PbGeBr4 (#12)
functional: SCAN+rVV10
cell volume per atom: 32.0 Å^3/atom

Ga3Se2 (#166)
functional: LAK
calculated energy band gap: 0.00 eV